DFT results

6R-TaSe2, Au substituting for Ta (site 1 of 2), 1 out of 8 by r2SCAN+D3(BJ) => density of states within about 0.4 eV of the Fermi energy 0.511 states/eV per atom
Ba3LaAu4 (P4/mmm), neutral La on the Ba site (8-fold site), supercell of 32 atoms by HSE06 => density of states within about 0.4 eV of the Fermi energy 0.657 states/eV per atom
Ni5Zn4In (P4/mmm), neutral In on the Ni site (site 3 of 3), supercell of 40 atoms by r2SCAN => density of states within about 0.4 eV of the Fermi energy 0.437 states/eV per atom
La6As3TeSe2 (P-1) by HSE06 => density of states within about 0.4 eV of the Fermi energy 0.329 states/eV per atom
RuZn6 (Fm-3m), Cu substituting for Zn, 1 out of 24 by r2SCAN+SOC => density of states within about 0.4 eV of the Fermi energy 0.324 states/eV per atom
PdCu3Ga3 (P6_3/m) by rev-vdW-DF2 => density of states within about 0.4 eV of the Fermi energy 0.277 states/eV per atom
Hf3Rh3Ni2B (P-62m), neutral Ni on the Hf site, supercell of 27 atoms by LDA => density of states within about 0.4 eV of the Fermi energy 0.517 states/eV per atom
WMoGeSi3 (P4/mmm) by r2SCAN+SOC => density of states within about 0.4 eV of the Fermi energy 0.122 states/eV per atom
Y2Fe2Ga (P2/m) by PBEsol => density of states within about 0.4 eV of the Fermi energy 0.981 states/eV per atom, Hill shear modulus 40.61 GPa, isotropic Young's modulus in the Voigt–Reuss–Hill (VRH) scheme 106.1 GPa, ν_VRH 0.306, polycrystalline longitudinal elastic wave velocity vl 4.766 km/s, transverse elastic wave velocity in the polycrystal 2.520 km/s
Nb6WAl (Pm-3), neutral Nb on the W site, supercell of 32 atoms by r2SCAN => density of states within about 0.4 eV of the Fermi energy 0.817 states/eV per atom
Hf4TaNb3N8 (Pm), neutral Ta on the Nb site (site 3 of 3), supercell of 32 atoms by PBEsol => density of states within about 0.4 eV of the Fermi energy 0.274 states/eV per atom
Co4Pt5Ni (P4/mmm) by WC => density of states within about 0.4 eV of the Fermi energy 1.238 states/eV per atom, spin polarisation in the vicinity of the Fermi level -49.43 %, highest spin moment of any atom 1.922 μB
V2Ir9Zn (P4/mmm), Cr substituting for V, 1 in 8 by r2SCAN => density of states within about 0.4 eV of the Fermi energy 0.740 states/eV per atom
Ti2InN (R-3m) by r2SCAN => density of states within about 0.4 eV of the Fermi energy 0.558 states/eV per atom
Hf5TiN6 (P2/m), O substituting for N (site 4 of 4), 1 in 12 by r2SCAN => density of states within about 0.4 eV of the Fermi energy 0.328 states/eV per atom
D022 VAl3, Ge substituting for vanadium, 1 out of 9 by HISS => density of states within about 0.4 eV of the Fermi energy 0.253 states/eV per atom